Computed values

compound, symmetry, case, theory, remark, result
SnSi3Ge4, P-43m, -, GGA-PBEsol, -, calculated band gap E_g 0.20 eV
Nb4TaCN4, #38, -, r²SCAN, -, lattice parameter along the a axis 2.872 Å; cell parameter along the b axis 2.971 Å; cell parameter along the c axis 25.71 Å; density 9.395 g/cc; mean nearest-neighbour distance 2.225 Å; shortest Ta nearest-neighbour distance 2.195 Å
CSi2O6, #5, -, SevenNet-l3i5 (machine-learned potential), -, G_Hill 60.58 GPa; modulus of elasticity (Hill average) 142.1 GPa; Poisson's ratio (Voigt–Reuss–Hill average) 0.173; v_L (polycrystal) 7.378 km/s; isotropic aggregate V_S 4.640 km/s; Debye temperature from elastic constants 688.7 K
Si5CGe4, Imm2, +0.5% biaxial strain in the (001) plane, GGA-PBEsol, -, lattice parameter along the a axis 3.751 Å; cell parameter along the b axis 18.92 Å; cell parameter along the c axis 5.245 Å; density 3.951 g/cc; mean nearest-neighbour distance 2.205 Å; shortest Si nearest-neighbour distance 1.912 Å
Mg2VO4, Fd-3m, spins alternating (001) planes, PBE+U, doubtful: it includes the strain energy of another functional's geometry, relative energy vs. FM start 61.26 meV per V atom
BaAl2HfO6, P4/mmm, -, rSCAN, doubtful: it includes the strain energy of another functional's geometry, enthalpy of formation -3.21 eV atom⁻¹
ordered Zr0.25Ti0.75O2, #6, uniaxially strained by +1% along [100], GGA-PBEsol, -, lattice parameter along the a axis 6.097 Å; cell parameter along the b axis 3.803 Å; cell parameter along the c axis 9.091 Å; density 2.858 g/cc; mean nearest-neighbour distance 1.857 Å; shortest Zr nearest-neighbour distance 1.934 Å
ordered PbS0.75Se0.25, #65, "+3% (001) biaxial strain, out-of-plane dimension fixed", HSE06, -, calculated min. direct gap 1.104 eV